Calculated properties

When Ga4AlAs5(100) surface (No. 44) (4.0 Å film) is calculated with GGA-PBE (remark: doubtful: it includes the strain energy of another functional's geometry), the surface energy per unit area is 0.47 J m⁻².